Computed values

rVV10 gives ZnSiN2 in P-6m2 an average volume per atom of 12.3 Å³/atom.

DFT-PBE gives LaGa2 in P6/mmm, #191 (cell parameters taken from YGa2) an average nearest-neighbor distance of 2.685 Å and an average nearest-neighbor distance at the 12-coordinate La site of 3.188 Å.

DFT-PBEsol predicts that NbSi5C6 in P3m1, #156 ((0001) in-plane biaxial strain of +0.8%) has an average volume per atom of 11.1 Å³/atom.

DFT-PBEsol predicts that TiMoS5 in Pm, #6 (cell parameters taken from HfMoS5) (remark: doubtful) has an electronic density of states near the Fermi level (within about 0.2 eV) of 0.402 states/eV per atom.

DFT-PBE predicts that SnSi3C4 in P-43m, #215 ((111) in-plane biaxial strain of +0.5%) has a me* of 0.56 mₑ.

DFT-PBE predicts that MoZrN2 in P-6m2, #187 has an average volume per atom of 11.2 Å³/atom.

AM05 gives NbTiCo4 in F-43m an electronic density of states near the Fermi level (within about 0.2 eV) of 1.512 states/eV per atom and a maximum local spin moment of 0.006 μB.

DFT (LDA) gives NbAl in R-3m, #166 an average volume per atom of 16.6 Å³/atom.

DFT-r2SCAN gives Ti5Ga4 in P63/mcm, #193 a lattice constant a of 7.826 Å, a c of 5.399 Å, a ρ_calc of 6.010 g cm⁻³, an average nearest-neighbor distance of 2.637 Å, a minimum first-shell coordination distance d_min of Ga of 2.608 Å and a longest Ga–neighbour distance in the first coordination sphere of 2.799 Å. When Ti5Ga4 (P63/mcm) is measured, a = 7.861, c = 5.452 Å (Ti5Ga4 type).

DFT-PBEsol gives Th2Al in I4/mcm, #140 a B0 of 74 GPa.

rigid-ion Morse (force field) gives Si2GeO6 in C222 (+2.25% biaxial strain in the (001) plane, other dimensions held) an E_strain of 12.27 meV per atom and an average in-plane normal stress (+ tensile, − compressive) of 5.657 GPa.

LAK predicts that Cd6SSe2Te3 in P3m1, #156 has a me* of 0.10 mₑ.